monoclinic Bi₂Se₃ (P2₁/m), -4.5% equibiaxial strain in (100) | SCAN+rVV10 | energy relative to the unstrained cell: 29.63 meV/atom | mean in-plane stress, positive in tension: -3.400 GPa
orthorhombic ordered Ga₀.₇₅Al₀.₂₅P₀.₂₅As₀.₇₅ (Pmm2), under uniaxial strain of -0.75% in the [010] direction | GFN1-xTB (tight binding) | energy relative to the unstrained cell: 0.355 meV/atom | uniaxial stress, positive in tension: -0.678 GPa
tetragonal ordered In₀.₅Al₀.₅Sb (P4̄m2), -0.8% equibiaxial strain in (001) | PBEsol | energy relative to the unstrained cell: 0.896 meV/atom | mean in-plane stress, positive in tension: -0.565 GPa
tetragonal SrAl₂Te₄ (I422), -0.75% equibiaxial strain in (001) | rVV10 | energy relative to the unstrained cell: 0.642 meV/atom | mean in-plane stress, positive in tension: -0.403 GPa
trigonal SiC (P3m1), under uniaxial strain of -1.5% in the [112̄0] direction | AM05 | energy relative to the unstrained cell: 3.502 meV/atom | uniaxial stress, positive in tension: -7.243 GPa
orthorhombic YScInN₃ (Imm2), -0.5% equibiaxial strain in (001) | PBEsol | energy relative to the unstrained cell: 0.798 meV/atom | mean in-plane stress, positive in tension: -1.955 GPa
Nb₂GaC MAX phase (P6₃/mmc), under biaxial strain of +2.4% in the (101̄0) plane, other dimensions fixed | CHGNet 0.3.0 (machine-learned potential) | energy relative to the unstrained cell: 12.28 meV/atom | mean in-plane stress, positive in tension: 5.495 GPa
cubic KNa₂Sb (Fm3̄m), +1.6% equibiaxial strain in (001) | PET-MAD-S 1.6 (machine-learned potential) | energy relative to the unstrained cell: 1.517 meV/atom | mean in-plane stress, positive in tension: 0.541 GPa
anatase TiO₂ (I4₁/amd), applied [100]–[001] shear of +4.5% | PET-MAD-S 1.6 (machine-learned potential) | energy relative to the unstrained cell: 2.941 meV/atom | shear stress: 1.952 GPa
cubic Mg₂GeO₄ (Fd3̄m), under uniaxial strain of +1.5% in the [001] direction | PET-OMAD-S (machine-learned potential) | energy relative to the unstrained cell: 1.506 meV/atom | uniaxial stress, positive in tension: 3.195 GPa
MoPt2-type WPt₂, under uniaxial strain of -2.25% in the [100] direction, other dimensions fixed | PET-OMAD-S (machine-learned potential) | energy relative to the unstrained cell: 12.70 meV/atom | uniaxial stress, positive in tension: -12.60 GPa
tetragonal KMg₄SbBi₂ (P4/mmm), under uniaxial strain of +2.4% in the [001] direction, other dimensions fixed | WC | energy relative to the unstrained cell: 2.075 meV/atom | uniaxial stress, positive in tension: 0.851 GPa
NbPtCu4 (F-43m), +0.8% biaxial strain in the (110) plane | MACE-MPA-0 (machine-learned potential) | energy relative to the unstrained cell: 1.582 meV/atom | mean in-plane stress, positive in tension: 2.389 GPa
rhombohedral MgSe (R3m), under uniaxial strain of -1.6% in the [11̄00] direction | PBEsol | energy relative to the unstrained cell: 0.875 meV/atom | uniaxial stress, positive in tension: -0.645 GPa
cubic CaPdF₆ (Fm3̄m), +3% equibiaxial strain in (111) | LDA | energy relative to the unstrained cell: 3.525 meV/atom | mean in-plane stress, positive in tension: 1.161 GPa
Sc3As2S (Immm), -1% biaxial strain in the (100) plane | LDA | energy relative to the unstrained cell: 2.500 meV/atom | mean in-plane stress, positive in tension: -2.211 GPa
hexagonal AgAlO₂ (P6₃/mmc), under biaxial strain of +2% in the (0001) plane, other dimensions fixed | r2SCAN | energy relative to the unstrained cell: 10.21 meV/atom | mean in-plane stress, positive in tension: 7.445 GPa
tetragonal Fr₂AsCl₅ (I4mm), under biaxial strain of +1.5% in the (001) plane, other dimensions fixed | PET-MAD-S 1.6 (machine-learned potential) | energy relative to the unstrained cell: 2.684 meV/atom | mean in-plane stress, positive in tension: 0.673 GPa
2H-YCuO₂, -1% equibiaxial strain in (0001) | BLYP | energy relative to the unstrained cell: 2.195 meV/atom | mean in-plane stress, positive in tension: -1.872 GPa
trigonal In₅GaSe₃S₃ (P3m1), +1.5% equibiaxial strain in (0001) | PET-OMAD-S+D3(BJ) (machine-learned potential) | energy relative to the unstrained cell: 3.211 meV/atom | mean in-plane stress, positive in tension: 1.326 GPa
tetragonal ordered BeSn₀.₅Ge₀.₅As₂ (I4̄), +2% equibiaxial strain in (001) | PBEsol | energy relative to the unstrained cell: 6.312 meV/atom | mean in-plane stress, positive in tension: 2.373 GPa
AsOF (Pna21), +1% uniaxial strain along [001] | r²SCAN+D3(BJ) | energy relative to the unstrained cell: 0.116 meV/atom | uniaxial stress, positive in tension: 0.225 GPa
Al5P4As (I-4m2), -2.4% uniaxial strain along [100] | GFN1-xTB (tight binding) | energy relative to the unstrained cell: 3.969 meV/atom | uniaxial stress, positive in tension: -2.510 GPa
rhombohedral ordered Sc₀.₂₅In₀.₂₅Ga₀.₅N (R3̄m), +2.4% equibiaxial strain in (0001) | r2SCAN | energy relative to the unstrained cell: 18.09 meV/atom | mean in-plane stress, positive in tension: 10.99 GPa
triclinic Zn₆S₂TeSe₃ (P1), under uniaxial strain of -1.5% in the [001] direction | r2SCAN | energy relative to the unstrained cell: 1.335 meV/atom | uniaxial stress, positive in tension: -1.255 GPa
2H-SnS₂ (P3̄m1), +1.6% equibiaxial strain in (101̄0) | r²SCAN+D3(BJ) | energy relative to the unstrained cell: 2.937 meV/atom | mean in-plane stress, positive in tension: 1.230 GPa
cubic HgTe (F4̄3m), +2.4% equibiaxial strain in (001) | CAM-B3LYP (remark: doubtful: the run may have ended in a false, metastable or unconverged electronic or spin state) | energy relative to the unstrained cell: 15.87 meV/atom | mean in-plane stress, positive in tension: 1.014 GPa
TaNbCo3Cu (R3m), +3% biaxial strain in the (0001) plane | PET-OMat-S (machine-learned potential) | energy relative to the unstrained cell: 24.58 meV/atom | mean in-plane stress, positive in tension: 9.639 GPa
tetragonal PbSe₂ (I4/mcm), under uniaxial strain of +1.5% in the [100] direction, other dimensions fixed | PBEsol | energy relative to the unstrained cell: 1.370 meV/atom | uniaxial stress, positive in tension: 1.099 GPa
rhombohedral KYS₂ (R3̄m), -1% equibiaxial strain in (112̄0) | WC | energy relative to the unstrained cell: 1.598 meV/atom | mean in-plane stress, positive in tension: -1.043 GPa
TaMo8 (I4/mmm), +0.75% shear strain between [001] and [100] | MACE-MPA-0 (machine-learned potential) | energy relative to the unstrained cell: 0.234 meV/atom | shear stress: 0.628 GPa
tetragonal Ga₂PN (P4/mmm), +2.4% equibiaxial strain in (001) | r2SCAN (remark: doubtful) | energy relative to the unstrained cell: 12.43 meV/atom